Computed values

When an atomically thin sheet of SnPt₂S₂Te₂Se₂ is calculated with LAK, the electron affinity χ is 4.26 eV. When the Zn₅S₂Se₂Te (100) surface in Imm2 (6.0 Å thin film) is calculated with GGA-PBEsol, the electron affinity χ is 3.76 eV. When the Mg₃Zn₂O₅ (001) surface in Immm (15.1 Å thin film) is calculated with GGA-PBE, the surface formation energy is 1.47 J/m^2. When the In₂GaAlAs₄ (010) surface in Cm (4.2 Å thin film) is calculated with r²SCAN (remark: doubtful: it includes the strain energy of another functional's geometry), the surface formation energy is 0.53 J/m^2. When the RuAsN (100) surface in Pmn2₁ (4.2 Å thin film) is calculated with r²SCAN (remark: doubtful: it includes the strain energy of another functional's geometry), the surface formation energy is 1.59 J/m^2. When a bismuth-for-tellurium substitution (BiTe) (next to 3 Hg and 1 Zn) in Cd₂HgZnTe₄ in P3m1 (1/16 substitution) is calculated with SevenNet-l3i5 (machine-learned potential), the substitution energy E_sub is 0.83 eV. We ran HSE06+D3(BJ) on a neutral silicon self-interstitial (Siᵢ) in GeSiO₄ in C222₁ (24-atom simulation cell) and found that its calculated largest Eg near the Fermi energy is 3.613 eV and its calculated energy gap between occupied and unoccupied states is 3.613 eV. When Al₂PAs in P3m1 is calculated with r²SCAN+D3(BJ)-ATM, the calculated largest Eg near the Fermi energy is 1.638 eV and the calculated energy gap between occupied and unoccupied states is 1.638 eV.